Simulation summary

Formula & Symmetry & Theory & N(E) within ~0.2 eV of E$_{F}$ [states/eV per atom] \\
\hline
La2IrNi & R3m & r2SCAN+rVV10 & 0.922 \\